Computed values

r2SCAN+rVV10 predicts that a freestanding (010)-oriented monoclinic ZrO₂ (P21/c) thin film with a thickness of 6 cation layers (with 2 × (O replaced by NH) on each face per 27 Å² cell) (remark: not checked against measurements; sensitive to the arrangement of H; the k-mesh can miss a band edge) has an average bulk-based EA of the two surfaces of 1.80 eV.

r2SCAN+rVV10 gives an isolated slab with 4 metal-atom layers built from bulk ferroelectric Pca21 HfO₂ in the (100) orientation (polar axis c, with 2 × (O replaced by 2 F) on each face per 25 Å² cell) (remark: not checked against measurements; the k-mesh can miss a band edge) an average bulk-based EA of the two surfaces of 4.49 eV.

one-shot HSE06 on r2SCAN+rVV10 orbitals and geometries predicts that an isolated slab with 5 metal-atom layers built from bulk ferroelectric Pca21 Hf₀.₅Zr₀.₅O₂ in the (111) orientation (polar axis c, Hf and Zr in alternate planes, in-plane lattice relaxed, with areas as cut, with 1 × (OH⁻ added on the positive face and H⁺ added on the negative face) per 45 Å² cell) (remark: not checked against measurements; sensitive to the arrangement of H; the k-mesh can miss a band edge) has an electron affinity χ of the positively poled surface, referenced to the bulk conduction band minimum of 1.55 eV and an E_ea relative to the bulk conduction-band edge (negatively polarised face) of 1.44 eV.

one-shot HSE06 on r2SCAN+rVV10 orbitals and geometries gives a freestanding (11-20)-oriented α-Al₂O₃ (corundum structure, R-3c) film 6 cation layers thick (indexed on a 4.8 × 4.8 × 13.0 Å cell, with 2 NH3 taken up on each face per 36 Å² cell) (remark: not checked against measurements; sensitive to the arrangement of H; the k-mesh can miss a band edge) an average bulk-based EA of the two surfaces of -1.81 eV.